Q: What does r2SCAN on HSE06 geometries give for a Hg atom occupying a Si lattice site (Hg_Si) in alpha-quartz silica [P3221, no. 154] (charge -1, spin 1/2, about C2 symmetry, nucleus: O with 1 Si at 1.58 Å and 1 Hg at 2.20 Å, 2.2 Å from the atom with the most spin, mean of 2 alike) (remark: the sign means little, as η is near 1)?
A: The oxygen-17 quadrupole coupling constant (QCC) is -4.92 MHz.

Task: estimate the hybrid DFT (HSE06) result for a defect pair of a vacancy on the N sublattice and an In atom occupying a Ga lattice site (V_N–In_Ga) in hexagonal gallium nitride (charge 0, spin 1/2, about Cs symmetry, nucleus: N with 4 Ga at 1.94 to 1.96 Å, 1.95 Å from the atom with the most spin, mean of 2 alike).
Answer: isotropic hyperfine parameter A_iso of ¹⁴N 9.75 MHz, ¹⁴N dipolar HFCC A_dip (A∥ = A_iso + 2A_dip) 1.10 MHz, quadrupolar coupling constant CQ for nitrogen-14 0.35 MHz, asymmetry parameter of the electric-field-gradient (EFG) tensor 0.73, Voronoi atomic spin population ρ 0.023 electrons and s-orbital spin population in the atom's PAW sphere 0.003 electrons